DFT results

crystal  symmetry  system  method  remark  density of states N(E) averaged over approximately E_F ± 0.2 eV [states/eV per atom]
cubic Sb  Pm3̄m  at 4 GPa  GGA-PBEsol  doubtful  0.448